Formula  System  Method  Result
first transition state in the aqueous cleavage of the Ge-Ge bond of Ge(GeH3)(OH)2-GeH3 (a cluster model of germanium) by OH⁻  6 further explicit waters, etchant at 1 mol/L, associative path; at this point: Ge-O forms and H transfer  ωB97M-V/SMD//B3LYP-D4  Wiberg bond index of the Ge–Ge bond to the leaving group 0.94; central Ge atomic charge (IAO) 0.92 e; intrinsic atomic orbital (IAO) charge of the departing germanium 0.26 e; forming-bond Ge–O Wiberg index 0.08
first intermediate in the aqueous cleavage of the Ge-Ge bond of Ge(GeH3)2(OH)-GeH3 (a cluster model of germanium) by HF with H3O⁺  3 further explicit waters, etchant at 1 mol/L, its parts already together, associative path; at this point: adduct  ωB97M-V/SMD//B3LYP-D4  Wiberg bond index of the Ge–Ge bond to the leaving group 0.97; central Ge atomic charge (IAO) 0.44 e; intrinsic atomic orbital (IAO) charge of the departing germanium 0.30 e; bond order (Wiberg) of the new Ge–F linkage 0.43